La2O2Se (No. 164) by r2SCAN+rVV10 → magnetic moment per atom 0.00 Bohr magnetons per atom
F2OPb2 (No. 164) by DFT-r2SCAN → magnetic moment per atom 0.00 Bohr magnetons per atom
As7Ba2Ni5 (No. 115) by DFT-r2SCAN → magnetic moment per atom 0.00 Bohr magnetons per atom
B2O5SrZn (No. 7) by DFT-PBE → magnetic moment per atom 0.00 Bohr magnetons per atom
AlNi3O8Rb (No. 166) by r2SCAN+rVV10 → magnetic moment per atom 0.00 Bohr magnetons per atom
CdF8LiW (No. 82) by r2SCAN+U → magnetic moment per atom 0.09 Bohr magnetons per atom
Rb2BaCaBr6 (P21/c) by r2SCAN+rVV10 → magnetic moment per atom 0.00 Bohr magnetons per atom
SbSe2Tl (No. 11) by HSE06+D3 → magnetic moment per atom 0.00 Bohr magnetons per atom
Si6Ti2W (No. 21) by DFT-r2SCAN → magnetic moment per atom 0.00 Bohr magnetons per atom
RbCuMnF6 (P-1) by r2SCAN+U (remark: the magnetic order is undecided) → magnetic moment per atom 0.33 Bohr magnetons per atom
GdN4NbV (No. 36) by DFT-r2SCAN → magnetic moment per atom 0.00 Bohr magnetons per atom
Cs2InNa3Te4 (No. 21) by DFT-PBE → magnetic moment per atom 0.00 Bohr magnetons per atom
Cs8Mo3O16W (No. 6) by DFT-HSE06 → magnetic moment per atom 0.00 Bohr magnetons per atom
Li2Se4SnSr (No. 121) by HSEsol → magnetic moment per atom 0.00 Bohr magnetons per atom
La3Cu2Br2 (P-3m1) by DFT-r2SCAN → magnetic moment per atom 0.00 Bohr magnetons per atom
β-LiSn by DFT-r2SCAN → magnetic moment per atom 0.00 Bohr magnetons per atom
H2OSSr (No. 11) by r2SCAN+rVV10 → magnetic moment per atom 0.00 Bohr magnetons per atom
Ra2PtI2 (Pnma) by r2SCAN+rVV10 → magnetic moment per atom 0.00 Bohr magnetons per atom
GaLi2Rh5Zn2 (No. 166) by DFT-r2SCAN → magnetic moment per atom 0.00 Bohr magnetons per atom
AgF4Hg (No. 127) by DFT-r2SCAN → magnetic moment per atom 0.00 Bohr magnetons per atom
PdCrO4 (Cmcm) by DFT-r2SCAN → magnetic moment per atom 0.00 Bohr magnetons per atom
Ti3C2F2 (P-3m1) by r2SCAN+rVV10 → magnetic moment per atom 0.00 Bohr magnetons per atom
AuSc2F8 (C2/m) by r2SCAN+rVV10 → magnetic moment per atom 0.00 Bohr magnetons per atom
BiNa2Sb (No. 123) by r2SCAN+rVV10 → magnetic moment per atom 0.00 Bohr magnetons per atom